Simulation summary

collision-limit rate theory on ωB97M-V//ωB97X-D3(BJ) predicts that the gas-phase ligand exchange TiHCpCl2 + BH3 → TiH2CpCl + BH2Cl (remark: not checked against measurements; no saddle was found, and the real rate may be far lower; the pair may be trapped as a complex) has a log10 of an upper bound on the reaction probability per collision (100 °C, high-pressure limit) of -11.3, a log10 of an upper bound on the reaction probability per collision (200 °C, high-pressure limit) of -8.7, a log10 of an upper bound on the reaction probability per collision (300 °C, high-pressure limit) of -7.0 and a log10 of an upper bound on the reaction probability per collision (400 °C, high-pressure limit) of -5.9.
collision-limit rate theory on ωB97M-V//ωB97X-D3(BJ) predicts that the protonolysis reaction HfH3F(g) + H2(g) → HfH4(g) + HF(g) (remark: this method missed its lab check on rates; no saddle was found, and the real rate may be far lower) has a log10 of an upper bound on the reaction probability per collision (100 °C, high-pressure limit) of -33.9, a log10 of an upper bound on the reaction probability per collision (200 °C, high-pressure limit) of -26.7, a log10 of an upper bound on the reaction probability per collision (300 °C, high-pressure limit) of -22.1 and a log10 of an upper bound on the reaction probability per collision (400 °C, high-pressure limit) of -18.9.
collision-limit rate theory on ωB97M-V//ωB97X-D3(BJ) predicts that the homogeneous gas reaction in which ZrH2F2 and AlH3 swap ligands to yield ZrH3F and AlH2F (remark: not checked against measurements; no saddle was found, and the real rate may be far lower; the pair may be trapped as a complex) has a log10 of an upper bound on the reaction probability per collision (100 °C, high-pressure limit) of -7.1, a log10 of an upper bound on the reaction probability per collision (200 °C, high-pressure limit) of -5.5, a log10 of an upper bound on the reaction probability per collision (300 °C, high-pressure limit) of -4.5 and a log10 of an upper bound on the reaction probability per collision (400 °C, high-pressure limit) of -3.8.
collision-limit rate theory on ωB97M-V//ωB97X-D3(BJ) gives the gas-phase protolysis TiH3F + H2 → TiH4 + HF (remark: this method missed its lab check on rates; no saddle was found, and the real rate may be far lower) a log10 of an upper bound on the reaction probability per collision (100 °C, high-pressure limit) of -32.4, a log10 of an upper bound on the reaction probability per collision (200 °C, high-pressure limit) of -25.6, a log10 of an upper bound on the reaction probability per collision (300 °C, high-pressure limit) of -21.1 and a log10 of an upper bound on the reaction probability per collision (400 °C, high-pressure limit) of -18.0.